Simulation summary

With PBEsol, we obtain for MgBeC2N4 [C222] an energy of mixing from BeCN2 and MgCN2 in the I-4m2 structure of -1.875 meV/atom.